DFT results

InGaZnO₄ in P2/m, Li–vacancy defect pair (Li_Zn–V_O), cations ordered, O site, first shell of 3 In + 1 Zn with mean distance 2.12 Å, m_tot = 0 μB at q = +1 and 1 μB at q = 0, metastable (not lowest-energy) state at q = +1 / DD-r²SCAN (remark: one charge is never the lowest (negative U)) / ε(1+/0) − Ev 3.45 eV / Ec − ε(1+/0) 0.63 eV
splitting of chemisorbed SiCl₂F into adsorbed SiClF and a chlorine adatom on Si-terminated CoSi₂(111) / optB88-vdW//rev-vdW-DF2 (remark: not checked against measurements) / reaction energy at infinite separation of the adsorbed species 0.23 eV
gas-phase dissociation AlMe2(SMe)⁺ → AlMe2⁺ + SMe / ωB97M-V//ωB97X-D3(BJ) (remark: not checked against measurements) / reaction energy for dissociation at 0 K 1.44 eV
gas-phase reaction SiH4 → SiH3 + H / r²SCAN-D4//PBE0-D3(BJ) (remark: not checked against measurements) / enthalpy of reaction at 298 K 366.0 kJ/mol
SiF3 adsorbed on Si-terminated tetragonal WSi2(112) / RPBE//rev-vdW-DF2 (remark: the same calculation in rev-vdW-DF2 missed its lab check) / formation energy taking HF(g), SiH₄(g) and H₂(g) as reference states -3.98 eV
substitutional Mo on the W site in amorphous W₂C, mean value over the sites sampled / RPBE on r²SCAN geometries (remark: not checked against measurements; a learned potential made the glass) / substitution energy relative to bulk Mo and bulk W -0.29 eV
a-HfO₂ (6.7 OH/nm²), reaction O-H* + HfCp2Me2 → O-Hf(C5H5)Me2* + CpH (HfCp2Me2 = bis(cyclopentadienyl)dimethylhafnium) at a full inhibitor layer of butanethiol (bound by BuSH + OH* → C4H9S* + H2O; 3.3 per nm²), 1.19 nm² supercell / rev-vdW-DF2//r²SCAN+rVV10 (remark: not checked against measurements; a surface atom is drawn up, over an unknown barrier; one patch of a glass that a learned potential made; the separated products may be too high) / E(separated products) − E(separated reactants) 0.83 eV
amorphous SiO2 with 4.1 OH per nm², C atom (in C6H14NSi; bonded to 2 H, N and C; one of 2 alike) of the adsorbed product of the step O-H* + SiMe3(NC4H8) → O-SiMe2(NC4H8)* + CH4, coverage 0.69 per nm² / r²SCAN ΔSCF on r²SCAN+rVV10 geometries (remark: its lab check passed, but had no case like this; one small patch, and a learned potential made the glass; the surface is metastable, as it has a lower form; the product may have lower forms) / EB(C 1s) (adsorbate-free surface E_vac = 0, calibrated to one experimental line) 291.01 eV
gaseous Si(CF3)Cl2⁺, singlet, cation of: dichloro(trifluoromethyl)silicon / ωB97X-D3(BJ) / Hirshfeld charge on Si 0.63 e / CF3 Hirshfeld charge 0.09 e / q_Hirshfeld per Cl atom 0.14 e
RuAl(110) slab, initially bare, with O surface coverage of 23.9 atoms per square nanometre, 1.00 nm² surface cell / r²SCAN+rVV10 (remark: a rebuilt layer, which a real surface needn't reach; from a provisional projection; r2SCAN+rVV10's magnetism here may be an artefact) / mean ICOHP in the starting surface of the aluminum–ruthenium back bonds that remain intact, surface Al subsequently bonded to 4 added O -1.80 eV / ⟨ICOHP⟩ of intact Al–Ru backbonds, after modification, surface Al with 4 added O -1.41 eV
β-Si₃N₄ in P6₃/m, Ti–H defect pair (Ti_Si–Hᵢ), charge -1, Cs symmetry, local vibrational mode: the 4th highest of 8, mostly of atoms other than the defect's H / r2SCAN meta-GGA (remark: may lie within the host's longitudinal optical band) / harmonic frequency 1187 cm-1
wet-etch step in which aqueous HF₂⁻ and NH₄⁺ together break the Si-O bond of the SiO₂ model Si(OSiH₃)F₂-OSiH₃, associative route in 1 M pre-associated etchant with 3 extra explicit solvent waters, an alternative to the lowest-lying route located / r²SCAN-D4/SMD//B3LYP-D4 (remark: this method missed its lab check) / ΔG‡ at 25 °C (maximum rise in G from the reactants or any prior minimum) 25.4 kJ/mol